Calculated properties

1. 3C-silicon carbide [F-43m, no. 216], P_i, q = +1, n_def = 1 × 10²⁰ cm⁻³, no scattering by free carriers: r2SCAN + T-matrix and Boltzmann transport (remark: this method missed its lab check on dopants that give free carriers; the defect's scattering is probably a little low; may not be converged in the phonon mesh) drop in κ_lat at T = 300 K 63 %, defect contribution to the thermal resistivity at 300 K 3.4 m K/kW
2. θ-Al2O3 [C2/m], vacancy of Al next to interstitial H, charge 0, spin 1, on the Al site with 4 O at a mean 1.77 Å, about C1 symmetry, nucleus: O with 3 Al at 1.80 to 1.94 Å, 4.78 Å from the atom with the most spin: PBEsol on HSE06 geometries a_iso(¹⁷O) -14.7 MHz, axial component of the ¹⁷O hyperfine tensor, (A∥ − A_iso)/2 -31.3 MHz, eQV_zz/h at the ¹⁷O nucleus -4.70 MHz, spin-up minus spin-down electron count in the atom's Voronoi cell 0.392 electrons